With r²SCAN+D3(BJ), we obtain for RbBa2TaO5 (Immm, no. 71) (under biaxial strain of -1.6% in the (010) plane) (remark: without LO-TO splitting) an ω_max(Γ) of 697 cm^-1.